Computed values

| compound | system | theory | remark | shortest Ta-O distance from the solute [Å] | shortest Ta-Mo distance from the solute [Å] | shortest Ta-Si distance from the solute [Å] | Bader charge of the Ta solute [e] | Voronoi volume V_V of solute Ta [Å³] |
|---|---|---|---|---|---|---|---|---|
| Ta at the coincidence interface of Mo(110) with O-terminated α-quartz SiO2(0001) | most stable site, one solute atom per 1.19 nm², matched at 17:6 surface cells, rotated by 4.7°, SiO2 strained by -0.9% and -4.3% | DFT-r2SCAN | an idealized interface, with no sites tried inside the SiO2; the partner has distorted | 2.20 | 2.71 | 2.90 | 1.21 | 14.5 |